Computed values

formula & system & theory & remark & result \\
\hline
a-SiCN:H (21 at.% H, Si46N32C26H28) & reaction Si-H + NH3 → Si-NH2 + H2 of one molecule with one Si-H bond, at one 1.49 Å bond picked for a low product, with the attacked Si bonded to 1 H, 2 N and 1 C, and the leaving H to 1 Si & transition-state theory on r2SCAN+rVV10 & not checked against measurements; the glass is a bond-switching model; no tunnelling or back reaction & common logarithm of the preexponential factor A in s⁻¹ (T = 25 °C, zero-point contribution included) 13.7; common logarithm of the preexponential factor A in s⁻¹ (T = 400 °C, zero-point contribution included) 12.4; common logarithm of the preexponential factor A in s⁻¹ (T = 900 °C, zero-point contribution included) 12.0 \\
fluorosilicate glass (SiOF) with 7% F (modelled as Si36F8O68) & reaction Si-F + H2O → Si-OH + HF of one molecule with one Si-F bond, at one 1.58 Å bond picked for a low product, with the attacked Si bonded to 1 F and 3 O, and the leaving F to 1 Si & transition-state theory on r2SCAN+rVV10 & not checked against measurements; the glass is a bond-switching model; no tunnelling or back reaction & common logarithm of the preexponential factor A in s⁻¹ (T = 900 °C, zero-point contribution included) 10.4 \\